Simulation summary

ZrInKBr<sub>6</sub> [R3, rhombohedral] was studied in an independent-particle absorption spectrum (r²SCAN+rVV10, shifted to HSE06's gap), where its birefringence value (Δn) at λ = 589 nm equals 0.073, its real refractive index (589 nm) equals 2.20 and its calculated energy of the absorption threshold above the fundamental gap equals 0.18 eV.
SnNb2O6 [C2/c] was studied in an independent-particle absorption spectrum (r²SCAN, shifted to HSE06's gap), where its birefringence value (Δn) at λ = 589 nm equals 0.330, its real refractive index (589 nm) equals 2.62 and its calculated energy of the absorption threshold above the fundamental gap equals 0.13 eV.
Within an independent-particle absorption spectrum (r²SCAN, shifted to HSE06's gap), Hg8Sb3O4F15 [P-1] is found to have a birefringence value (Δn) at λ = 589 nm of 0.358, a real refractive index (589 nm) of 1.97 and a calculated energy of the absorption threshold above the fundamental gap of 0.12 eV.
Within an independent-particle absorption spectrum (r²SCAN+rVV10, shifted to HSE06's gap), Ca2AgPCl2 [P63/mmc] is found to have a birefringence value (Δn) at λ = 589 nm of 0.518, a real refractive index (589 nm) of 2.58 and a calculated energy of the absorption threshold above the fundamental gap of 0.00 eV.
Within an independent-particle absorption spectrum (r²SCAN+rVV10, shifted to HSE06's gap), InScOCl<sub>2</sub> [Cmcm, orthorhombic] is found to have a birefringence value (Δn) at λ = 589 nm of 0.112, a real refractive index (589 nm) of 2.20 and a calculated energy of the absorption threshold above the fundamental gap of 0.01 eV.
Measurements on ZnO (P63mc) find a size of the birefringence of 0.016 (zincite, at 589 nm, natural crystal, 99.63% ZnO) and a refractive index of 2.01 (approximate). Within an independent-particle absorption spectrum (r²SCAN+rVV10, shifted to HSE06's gap), wurtzite ZnO is found to have a birefringence value (Δn) at λ = 589 nm of 0.003, a real refractive index (589 nm) of 2.05 and a calculated energy of the absorption threshold above the fundamental gap of 0.01 eV.
Hg<sub>3</sub>BO<sub>3</sub> [R-3, rhombohedral] was studied in an independent-particle absorption spectrum (r²SCAN, shifted to HSE06's gap), where its birefringence value (Δn) at λ = 589 nm equals 0.408, its real refractive index (589 nm) equals 2.64 and its calculated energy of the absorption threshold above the fundamental gap equals 0.71 eV.
UO<sub>2</sub>Br<sub>2</sub> [Cmmm, orthorhombic] was studied in an independent-particle absorption spectrum (r²SCAN+rVV10, shifted to HSE06's gap), where its birefringence value (Δn) at λ = 589 nm equals 0.265, its real refractive index (589 nm) equals 2.02 and its calculated energy of the absorption threshold above the fundamental gap equals 0.23 eV.